First-principles data

At the r2SCAN meta-GGA level, the (100) face of monoclinic Nb2Mo3 (C2/m, #12) (6.5 Å film) shows a work function φ of 3.5 eV.

According to HLE16, 2H-SiC (P63mc) has a strong-absorption edge at α = 10 × 10⁴ cm⁻¹ of 5.400 eV, a power reflection coefficient at 589 nm of 19.99 %, a n at 589 nm of 2.617, a 589 nm extinction coefficient of 0.000, a n at 193 nm of 4.478 and a 193 nm extinction coefficient of 1.244. In experiments on it, the refractive index is 2.6686 (2H, at 500 nm).